Calculated properties

We ran DFT (PBEsol) on diffusion of the substitutional Mg–Ni-vacancy pair along the Σ3 (112)[1-10] STGB of CsCl-type NiAl (remark: not checked against measurements; may depend on the cell's width) and found that its energy change on moving the defect from bulk NiAl to the boundary (negative if energetically favourable) is -0.63 eV.